Calculated properties

tetragonal Lu2AsPO8 (I-4m2) | PBEsol | mean electron mass 0.55 electron masses
tetragonal NbMo4Pt2Rh (P-4m2) | PBEsol | bulk modulus 266 GPa
monoclinic K4Pt2SeS3 (C2) | PBEsol | mean electronic relative permittivity 5.729 | long-wavelength refractive index (mean over directions) 2.393
tetragonal NiCoS2 (P-4m2) | r2SCAN+rVV10 (remark: not the ground state) | lowest optical phonon at the zone centre (negative if imaginary) 170.4 cm⁻¹
orthorhombic Ta3NbW2Cu2 (Pmm2) | PET-OMat-S (machine-learned potential) (remark: without LO-TO splitting) | top optical phonon 223 cm⁻¹
rhombohedral Sb (R-3m) | optB88-vdW | lowest optical phonon at the zone centre (negative if imaginary) 106.3 cm⁻¹
orthorhombic SrCaMgAs2 (Cmc21) | r2SCAN+D3(BJ)-ATM | hole mass (harmonic mean over directions) 0.373 m_e
tetragonal Na3TaSe4 (I-42m) | PBEsol | elastic constant C33 24.05 GPa | elastic constant C44 3.60 GPa | highest zone-centre vibration of the computed cell 274.8 cm⁻¹ | Poisson's ratio (Hill average) 0.413 | longitudinal speed of sound in a polycrystal 2.615 km/s | transverse speed of sound in a polycrystal 1.006 km/s
trigonal NaLiGeF6 (P312) | r2SCAN (remark: without LO-TO splitting) | top optical phonon 616 cm⁻¹
tetragonal Cs2GeCl5I (I4mm), +0.75% equibiaxial strain in (110) | BEEF-vdW | volume 36.3 Å³ per atom
rhombohedral Mg2PH (R-3m) | LDA | lowest optical phonon at the zone centre (negative if imaginary) -269.6 cm⁻¹
tetragonal Mn2P (I4/mcm), under +2.4% shear between [001] and [110] | PBEsol | lowest optical phonon at the zone centre (negative if imaginary) 192.8 cm⁻¹
trigonal SrCa2Te3 (P-3m1) | PBEsol | calculated smallest direct gap 2.388 eV
cubic VW (Fd-3m), +0.75% equibiaxial strain in (111) | r2SCAN | volume 14.7 Å³ per atom
tetragonal Sr2Ca2SbBiO (I4mm), under uniaxial strain of -1% in the [001] direction | DD-r2SCANH | calculated smallest direct gap 1.877 eV
cubic Mo3WO8 (Pm-3m) | optB88-vdW (remark: doubtful: a missing or small moment may come from starting with too little spin, or none) | density of states within about 0.4 eV of the Fermi level 0.510 states/eV per atom | spin polarisation near the Fermi level -30.48 % | largest spin moment on one atom 1.774 μB